Calculated properties

## Li2CdSiS2Se2 (Pm)
SevenNet-l3i5 (machine-learned potential) results
polycrystalline transverse sound velocity: 2.085 km/s
elastic Debye temperature θ_D: 244.8 K

## ClI2Li3 (Imm2)
GGA-PBEsol results
polycrystalline transverse sound velocity: 1.349 km/s
elastic Debye temperature θ_D: 149.4 K

## Ga6MoNb (P4/mmm), fixed NbMoAl6 cell
r²SCAN results
polycrystalline transverse sound velocity: 3.245 km/s
elastic Debye temperature θ_D: 431.7 K

## FeIn5Y3 (P-62m)
GGA-PBEsol results
remark: not the ground state
polycrystalline transverse sound velocity: 2.410 km/s
elastic Debye temperature θ_D: 280.8 K

## O3PbZn2 (Immm)
HSEsol results
polycrystalline transverse sound velocity: 2.491 km/s
elastic Debye temperature θ_D: 361.2 K

## Fe5GaMn2 (I4/mmm)
GGA-PBEsol results
polycrystalline transverse sound velocity: 2.955 km/s
elastic Debye temperature θ_D: 444.6 K

## Zn2Si2P3Sb (C2), on the lattice of Zn2Si2As3Sb
GGA-PBEsol results
polycrystalline transverse sound velocity: 3.403 km/s
elastic Debye temperature θ_D: 393.5 K

## anticotunnite lithium sulfide
GGA-PBEsol results
polycrystalline transverse sound velocity: 3.733 km/s
elastic Debye temperature θ_D: 512.1 K

## Cu2TaV3 (C2/m)
PET-OMAD-S (machine-learned potential) results
polycrystalline transverse sound velocity: 2.307 km/s
elastic Debye temperature θ_D: 327.1 K

## IrMnNiTi (P4_2/mmc)
GGA-PBEsol results
remark: doubtful: it relaxed to a cell whose proportions differ from the given one's by over 8%
polycrystalline transverse sound velocity: 2.998 km/s
elastic Debye temperature θ_D: 427.0 K

## NbNi4 (R-3m)
r²SCAN results
polycrystalline transverse sound velocity: 2.424 km/s
elastic Debye temperature θ_D: 353.6 K

## F2MoOTl (Imma), C2/m site ordering
PET-OMat-S (machine-learned potential) results
remark: doubtful: it relaxed to a cell whose proportions differ from the given one's by over 8%
polycrystalline transverse sound velocity: 2.283 km/s
elastic Debye temperature θ_D: 301.9 K

## Ga2LiPSe2 (I-4m2)
GGA-PBEsol results
polycrystalline transverse sound velocity: 2.331 km/s
elastic Debye temperature θ_D: 277.1 K

## CuRu3 (Pmm2)
GGA-PBEsol results
polycrystalline transverse sound velocity: 3.193 km/s
elastic Debye temperature θ_D: 453.1 K

## CuAlF6 (P-3)
SevenNet-l3i5 (machine-learned potential) results
polycrystalline transverse sound velocity: 3.394 km/s
elastic Debye temperature θ_D: 483.0 K

## Cu3Ta (Pmmn)
GGA-PBEsol results
polycrystalline transverse sound velocity: 2.368 km/s
elastic Debye temperature θ_D: 337.7 K

## Mn2Rh3Ge (P-3m1), at 6 GPa
r²SCAN results
polycrystalline transverse sound velocity: 3.253 km/s
elastic Debye temperature θ_D: 455.1 K

## CoCuS4Sn (Imma)
r²SCAN results
polycrystalline transverse sound velocity: 3.240 km/s
elastic Debye temperature θ_D: 411.0 K

## CaSe2Y (Fd-3m)
PET-OMat-S (machine-learned potential) results
polycrystalline transverse sound velocity: 2.693 km/s
elastic Debye temperature θ_D: 304.6 K

## Ag2BGaSe4 (Aem2)
SevenNet-0 (machine-learned potential) results
polycrystalline transverse sound velocity: 1.480 km/s
elastic Debye temperature θ_D: 176.0 K

## Au6HfPd (C2/m), C2/m ordering, 83% unlike pairs
MACE-MPA-0 (machine-learned potential) results
polycrystalline transverse sound velocity: 1.350 km/s
elastic Debye temperature θ_D: 174.2 K

## Co2Fe9Ni (P4/mmm)
GGA-PBEsol results
polycrystalline transverse sound velocity: 3.421 km/s
elastic Debye temperature θ_D: 510.9 K

## Co2Fe2MnPd (P4mm)
r²SCAN results
polycrystalline transverse sound velocity: 3.127 km/s
elastic Debye temperature θ_D: 447.0 K

## Ga2Si2O7 (C2/m)
GGA-PBEsol results
polycrystalline transverse sound velocity: 3.690 km/s
elastic Debye temperature θ_D: 565.8 K

## Al8Fe4Ti (I4/mmm), under an applied pressure of 5 GPa
GGA-PBEsol results
polycrystalline transverse sound velocity: 4.607 km/s
elastic Debye temperature θ_D: 645.9 K

## Hf3S4Se4W (Cm), Cm ordering, 33% unlike pairs
PET-MAD-S 1.6 (machine-learned potential) results
polycrystalline transverse sound velocity: 2.019 km/s
elastic Debye temperature θ_D: 234.3 K

## CaLaGdCu6 (P63/mmc)
PET-OMat-S (machine-learned potential) results
polycrystalline transverse sound velocity: 1.687 km/s
elastic Debye temperature θ_D: 209.2 K

## Sc2AsSbO8 (Cmmm)
r²SCAN results
polycrystalline transverse sound velocity: 4.579 km/s
elastic Debye temperature θ_D: 677.7 K

## Ba3O4Pb (Cmmm)
LDA results
polycrystalline transverse sound velocity: 2.330 km/s
elastic Debye temperature θ_D: 289.8 K

## Co2Pt5Sn (I4/mmm)
r²SCAN results
polycrystalline transverse sound velocity: 1.907 km/s
elastic Debye temperature θ_D: 260.0 K

## Ag2HfRb2S4 (C222)
r²SCAN results
polycrystalline transverse sound velocity: 1.616 km/s
elastic Debye temperature θ_D: 177.7 K

## Br3Cl2GeIRb2 (P1)
PET-MAD-S 1.6 (machine-learned potential) results
polycrystalline transverse sound velocity: 1.134 km/s
elastic Debye temperature θ_D: 118.4 K